| crystal | system | functional | remark | result |
|---|---|---|---|---|
| a-Al2O3 (7.2 F/nm²) | Al atom (bonded to 2 C and Cl, and to F of the surface) of intact adsorbed AlMe2Cl, surface coverage 0.90 nm⁻² | PBEsol ΔSCF on r²SCAN+rVV10 geometries | its lab check passed, but had no case like this; one small patch, and a learned potential made the glass; the surface is metastable, as it has a lower form; its calibration, in a metal, may not carry over; a bond of the surface opens | Al 2p3/2 XPS binding energy referred to the vacuum level of the surface before adsorption and calibrated to a single measured peak 79.93 eV |
| clean RuAl(110) surface | surface Al atom (bonded to 6 Ru and 4 Al, and to Ru of the adsorbate; level with the adsorbate-free surface's top heavy atom; one of 2 alike) beside intact adsorbed (2,4-dimethylpentadienyl)(ethylcyclopentadienyl)ruthenium, surface coverage 1.00 nm⁻² | r²SCAN ΔSCF on r²SCAN+rVV10 geometries | its lab check passed, but had no case like this; partly dissociated, with a bond stretched by over 18%; its calibration, in a metal, may not carry over | Al 2p3/2 BE (vs. E_F, one-point calibration to experiment) 71.68 eV |